formula & space group & system & functional & remark & calculated band gap [eV] \\
\hline
Fe1 O4 S1(100) & Pmn2$_{1}$, #31 & thickness t = 5.9 Å & DFT-HSE06 & not the ground state & 4.15 \\
OsRuP4 & P2/m & (110) surface, 10.1 Å film & DFT-HSE06 & - & 0.00 \\
Ge4 Ir1 & Ccce, #68 & - & HSEsol & - & 0.00 \\
Ac1 La1 Se2 Te2 Tl2 & P2/m, #10 & - & DFT-HSE06 & - & 1.86 \\
Al1 Ga2 La1 Pt1(100) & Imm2, #44 & thickness t = 8.5 Å & DFT-HSE06 & - & 0.00 \\
Ir1 Mo1 Ni3 Rh3 & P-4m2, #115 & - & DFT-HSE06 & - & 0.00 \\
Pu2Rh2In & P4/mbm & (100) surface, 3.7 Å film & optB86b-vdW+SOC & - & 0.00 \\
Li2Pb2S3 & C2/m & - & WC & - & 0.52 \\